DFT results

MoCl5 on Si-precovered Mo(321) (5.4 Si/nm²) (1.11 nm² of surface per periodic cell) was studied in optB88-vdW//rev-vdW-DF2 (remark: the same calculation in rev-vdW-DF2 missed its lab check on clean surfaces; an adsorbed state may be short-lived; it may split as it lands; the clean surface was searched harder than the layer), where its coverage-induced change in adsorption energy from the clean surface (positive if weaker) equals 2.73 eV.
Within r2SCAN meta-GGA, InAlP2, P-4m2 phase, with 6.25% of P replaced by Se (1.4 × 10^21 cm^-3) (periodically doped ordered alloy, neutral impurities, r2SCAN cell parameters from before doping, excluding SOC) (remark: not checked against measurements; the sampled k-points may miss some valleys) is found to have an EF − EC of 0.374 eV.
Within r2SCAN+rVV10, the ligand transfer F* + Sn(acac)2 → acac* + SnF(acac), which hands acac to a top Sn atom (originally bonded to 5 O and 1 F) on rutile SnO2(110) fluorinated to a coverage of 9.3 F atoms/nm² (simulation cell with a 1.29 nm² cross-section parallel to the surface) (remark: this method missed its lab check on barriers; a higher saddle may lie on the way; a lower path may exist; a structure isn't fully relaxed; its electronic state is in doubt; sensitive to the slab's thickness; the saddle may be that of another motion) is found to have an overall barrier including desorption (largest rise from any state to a later one) of 3.61 eV.
the reaction WH2Cp2(g) + 20 O3(g) → W(s) + 10 CO2(g) + 6 H2(g) + 20 O2(g) was studied in ωB97M(2) with measured sublimation enthalpies (remark: the same calculation in ωB97M-V missed its lab check), where its enthalpy change of the reaction at 298 K equals -79.35 eV.
Within rev-vdW-DF2, SiI2 on Si-terminated Mo3Si(110) with 11.8 preadsorbed Si atoms per nm² (1.35 nm² of surface per periodic cell) (remark: the surface itself rearranges; an adsorbed state may be short-lived) is found to have a q_ads (Bader) of -0.17 e, a work-function difference between the surface with and without the adsorbate of 0.14 eV and a largest harmonic frequency of the adsorbed species of 352 cm⁻¹.
an m-Hf0.5Zr0.5O2 (110) slab in vacuum (P21/c, 8 cation layers) (alternating Hf and Zr planes, 3 HF adsorbed per 38 Å² cell on each surface) was studied in r2SCAN+rVV10 (remark: not checked against measurements; sensitive to the arrangement of H), where its average bond length of 3-fold cation-coordinated OH at the termination with the lower vacuum level equals 2.27 angstrom, its average Bader charge of OH bonded to 3 cations on the surface with the lower vacuum level equals -0.68 e, its average cation–H2O bond length for H2O coordinated to 1 cation on the lower-vacuum-level face equals 2.20 angstrom and its average H2O Bader charge on the termination with the lower vacuum level (species bound to 1 cation) equals 0.06 e.
An O atom (neighbours Ga at 1.90 Å (which has 4 O), Zn at 1.97 Å (4 O), In at 2.24 Å (5 O), In at 2.28 Å (6 O)) in amorphous InGaZnO4 (cooled at 270 K/ps) (defect-free, quenched sample 8, 1 eV broadening, energy scale calibrated to ZnO's measured peak) was studied in r2SCAN with a full core hole (remark: not checked against measurements; a learned potential made the glass), where its O K-edge absorption cross section at the 1st of 2 peaks equals 1.30 Mb and its O K-edge absorption cross section at the 2nd of 2 peaks equals 0.84 Mb.
Within PBEsol ΔSCF on HSE06 geometries, a Zr atom (bonded to 1 N at 1.95 Å and 6 O at 2.12 to 2.37 Å; bonded to the added N; 1.5 Å into the orthorhombic Hf0.5Zr0.5O2 from the interface) at an O vacancy with added N (charge -1; 0.8 Å into the orthorhombic Hf0.5Zr0.5O2 from the interface) in a stack of o-Hf0.5Zr0.5O2(100)/a-SiO2 heterostructure (remark: atoms' shifts narrowly missed their lab check; one small model of the interface; the alloy is an ordered stand-in) is found to have a Zr 3d core-level shift vs. the average line in pristine orthorhombic Hf0.5Zr0.5O2 of -1.23 eV, an initial-state effect on the Zr 3d core-level shift relative to the mean Zr 3d line of defect-free orthorhombic Hf0.5Zr0.5O2 of -1.14 eV and a screening part of the Zr 3d XPS chemical shift, measured from the mean line position within the orthorhombic Hf0.5Zr0.5O2 with the defect absent of -0.09 eV.
HfO2, tetragonal, S.G. P42/nmc, cation sites 6.25% Si and 6.25% Ce (zero stress, one Hf28Si2Ce2O64 special quasirandom structure (SQS)) was studied in HSE06 on r2SCAN+rVV10 geometries (remark: the same calculation in r2SCAN+rVV10 missed its lab check; the tetragonal cell is distorted, and is tetragonal only on average), where its energy relative to the polar orthorhombic Pca2_1 phase equals -59.3 meV per formula unit.
Within RPBE at r2SCAN's lattice, a H(i)-Vac(N) pair in cubic BN (charge 0, C3v symmetry, local vibrational mode: the only one, mainly a stretch of B-H) is found to have a harmonic frequency ω of 3180 cm⁻¹.
Within HSE06 hybrid DFT, a Si(Ga)-Mg(Ga) pair in GaN (lowest formation energy configuration for each q) (remark: not checked against measurements) is found to have a change in defect formation energy at -1.5% volumetric strain under hydrostatic deformation, charge state 0 of -54 meV, a change in defect formation energy at +1.5% volumetric strain under hydrostatic deformation, charge state 0 of 50 meV, a ΔE_form (-2% biaxial strain, (001) plane, q = 0) of -87 meV, a ΔE_form (+2% biaxial strain, (001) plane, q = 0) of 54 meV, a strain-induced shift in formation energy for the lowest-energy defect orientation, uniaxial stress along [100], -1% strain, q = 0 of -19 meV and a strain-induced shift in formation energy for the lowest-energy defect orientation, uniaxial stress along [100], +1% strain, q = 0 of 0 meV.
Nb(Cu) in cuprite (Cu2O) was studied in r2SCAN with HSE06 band edges (remark: a further charge may be stable), where its most positive stable charge state equals 0.00 e.
A Ti atom (in Cl2Ti; bonded to 2 Cl, and to 3 N of the surface) of the adsorbed product of the step N-TiCl3* + H → N-TiCl2* + HCl (earlier: TiCl4 binds at N-H and loses Cl as HCl) on TiN(111) with a complete NH monolayer at the would-be N positions (θ = 1.08 nm⁻²) was studied in PBEsol ΔSCF on r2SCAN+rVV10 geometries (remark: not checked against measurements; an idealized termination; the product may have lower forms; less sure for a transition metal in a compound), where its work-function-corrected Ti 2p3/2 binding energy shift vs. Ti with 4 bonded Cl neighbours in TiCl4 vapour (Φ of the adsorbate-free surface added) equals -6.75 eV.
Within B3LYP-D4/C-PCM, the second TS of Si-N bond scission by the HF2⁻ ion in aqueous solution (Si(OH)3-NHSiH3 cluster model of silicon nitride) (6 further explicit waters, etchant at 1 mol/L, associative path; at this point: Si-N breaks) is found to have a silicon–nitrogen separation along the bond to the leaving group of 2.837 angstrom and an unsigned wavenumber of the imaginary mode of 54 cm⁻¹.
the gas-phase protolysis NbH3Cp2 + HCOOH → NbH3(HCOO)Cp + CpH was studied in r2SCAN-D4//ωB97X-D3(BJ) (remark: the same calculation in ωB97M-V missed its lab check on transition metals' reaction enthalpies), where its ΔH_rxn at 298 K equals 84.5 kJ mol⁻¹.
Within harmonic transition-state theory on optB88-vdW//rev-vdW-DF2, the reaction CoCp(CO)2* → Co(cyclo[CCHCHCHCH])(CO)2* + H* on Si-terminated CoSi2(111) precovered with 8.1 Cl per nm² (1.49 nm² of surface per periodic cell) (remark: the same calculation in rev-vdW-DF2 missed its lab check on clean surfaces' barriers; the surface itself rearranges; the layer rearranges into a higher form than its reference, and a lower one may exist; may be too fast, as any rise to the separated fragments isn't counted) is found to have a log10(kf/s⁻¹) at 200 °C of -13.8, a log10(kf/s⁻¹) at 300 °C of -9.4, a log10(kf/s⁻¹) at 400 °C of -6.3 and a log10 of the probability of reaction per impinging gas molecule at 300 °C, provided the layer does not block it of -20.9.